DFT results

Within r2SCAN meta-GGA, CdSe$_{4}$V$_{2}$ (C2/m) (lattice fixed to that of MgV$_{2}$Se$_{4}$) is found to have a DOS near E$_{F}$ (about ±0.2 eV) of 0.436 states/eV per atom. Fe$_{2}$Ni$_{6}$Pd (C2/m) was studied in HISS, where its computed E$_{g}$ equals 0.0 eV. BaHf$_{2}$O$_{6}$Pb (Fm$\bar{3}$m) was studied in DFT-LDA, where its E$_{f}$ equals -3.4 eV atom⁻¹. Pb$_{2}$Se$_{3}$Sn$_{4}$Te$_{3}$ (P2/m) (under 2 GPa) was studied in DFT-LDA, where its computed E$_{g}$ equals 0.0 eV. Within DFT (PBEsol), Cu$_{2}$GeHgTe$_{4}$ (Aem2) is found to have a DOS near E$_{F}$ (about ±0.4 eV) of 0.337 states/eV per atom and an energy per atom referenced to the I$\bar{4}$2m atomic arrangement of 50.21 meV atom⁻¹. CaFeSc$_{2}$Se$_{6}$ (R$\bar{3}$) was studied in r2SCAN meta-GGA (remark: doubtful), where its magnetic moment equals 0.4 μB per atom. Within r2SCAN meta-GGA, AsCdPSn (Ama2) (ordered C2 structure with 58% unlike-atom pairs) is found to have a V/N of 27 Å³/atom. Within mBEEF, foordite tin niobate is found to have a strong-absorption edge at α = 10 × 10⁴ cm⁻¹ of 2.601 eV, an optical reflectivity at a wavelength of 589 nm of 22.93 %, a n at 589 nm of 2.837, an optical constant k at λ = 589 nm of 0.044, a n at 193 nm of 1.933 and an optical constant k at λ = 193 nm of 1.621.